Calculated properties

NbV3O4(PO4)4 (Pm)
functional: r²SCAN+U
modulus of elasticity in shear: 39 GPa
elastic modulus (E): 96 GPa

AgZn2InS4 (I-42m)
functional: r2SCAN meta-GGA
modulus of elasticity in shear: 23 GPa
elastic modulus (E): 63 GPa

NiHg4As4P6 (F-43m)
functional: r²SCAN+rVV10
modulus of elasticity in shear: 40 GPa
elastic modulus (E): 103 GPa

Na2Pt3Sb2O12 (P-1)
functional: r²SCAN+rVV10
modulus of elasticity in shear: 40 GPa
elastic modulus (E): 102 GPa

BaGe2As2 (P42mc)
functional: r2SCAN meta-GGA
modulus of elasticity in shear: 31 GPa
elastic modulus (E): 77 GPa

Ca3Pd (Pnma)
functional: r2SCAN meta-GGA
modulus of elasticity in shear: 14 GPa
elastic modulus (E): 36 GPa

NaBaAsTe3 (P-3)
functional: r²SCAN+D3
modulus of elasticity in shear: 7 GPa
elastic modulus (E): 20 GPa

Cs2PaUO6 (Fm-3m)
functional: r2SCAN meta-GGA
modulus of elasticity in shear: 75 GPa
elastic modulus (E): 191 GPa

Sm3Ni6Sb5 (P-6)
functional: r2SCAN meta-GGA
modulus of elasticity in shear: 40 GPa
elastic modulus (E): 106 GPa

ordered Sb2Te0.5Se2.5 (P21)
functional: r²SCAN+rVV10
modulus of elasticity in shear: 13 GPa
elastic modulus (E): 33 GPa

TiS3 (P21/m)
functional: r²SCAN+rVV10
modulus of elasticity in shear: 27 GPa
elastic modulus (E): 68 GPa

LiNi2H4 (Cmcm)
functional: r2SCAN meta-GGA
modulus of elasticity in shear: 48 GPa
elastic modulus (E): 125 GPa

ordered Na0.5Li3.5Cu2PbSn (P-42m)
functional: r2SCAN meta-GGA
modulus of elasticity in shear: 32 GPa
elastic modulus (E): 80 GPa

Ga2Se5 (C2)
functional: r²SCAN+rVV10
modulus of elasticity in shear: 14 GPa
elastic modulus (E): 34 GPa

NaGdMnTiO6 (Pc)
functional: r2SCAN meta-GGA
modulus of elasticity in shear: 105 GPa
elastic modulus (E): 266 GPa

CaPtSn (F-43m)
functional: r2SCAN meta-GGA
modulus of elasticity in shear: 22 GPa
elastic modulus (E): 61 GPa

Ta8MoGa2Sn (Cccm)
functional: r2SCAN meta-GGA
modulus of elasticity in shear: 45 GPa
elastic modulus (E): 124 GPa

KVCl6 (R-3)
functional: r²SCAN+rVV10
modulus of elasticity in shear: 9 GPa
elastic modulus (E): 24 GPa

CaLa2Th(BO3)4 (P-1)
functional: r2SCAN meta-GGA
modulus of elasticity in shear: 49 GPa
elastic modulus (E): 128 GPa

PdGeSe (Pca21)
functional: r2SCAN meta-GGA
modulus of elasticity in shear: 56 GPa
elastic modulus (E): 143 GPa

CaV2O4 (C2221)
functional: r²SCAN+U
modulus of elasticity in shear: 105 GPa
elastic modulus (E): 265 GPa

ordered Rb2Mg1.5Hg1.5Te4 (P-1)
functional: r²SCAN+rVV10
modulus of elasticity in shear: 8 GPa
elastic modulus (E): 21 GPa

Ag3Cu3P2S8 (P1)
functional: r2SCAN meta-GGA
modulus of elasticity in shear: 23 GPa
elastic modulus (E): 61 GPa

HfMoTe2S2 (P3m1)
functional: r2SCAN meta-GGA
modulus of elasticity in shear: 16 GPa
elastic modulus (E): 40 GPa

SnTaS3 (Pnma)
functional: r2SCAN meta-GGA
modulus of elasticity in shear: 18 GPa
elastic modulus (E): 43 GPa

ThZr2GeO8 (C2)
functional: r2SCAN meta-GGA
modulus of elasticity in shear: 47 GPa
elastic modulus (E): 129 GPa

KFeS2 (P21/c)
functional: r2SCAN meta-GGA
modulus of elasticity in shear: 6 GPa
elastic modulus (E): 16 GPa

BaNbO3 (P63/mmc)
functional: r2SCAN meta-GGA
modulus of elasticity in shear: 75 GPa
elastic modulus (E): 193 GPa

LiAgSe (P4/nmm)
functional: r²SCAN+D4
modulus of elasticity in shear: 20 GPa
elastic modulus (E): 53 GPa

VW3 (Fm-3m)
functional: r2SCAN meta-GGA
modulus of elasticity in shear: 125 GPa
elastic modulus (E): 329 GPa

LuHfN2 (I41/amd)
functional: DFT (PBEsol)
modulus of elasticity in shear: 179 GPa
elastic modulus (E): 430 GPa

LiMgAlP2 (I-4)
functional: r2SCAN meta-GGA
modulus of elasticity in shear: 45 GPa
elastic modulus (E): 110 GPa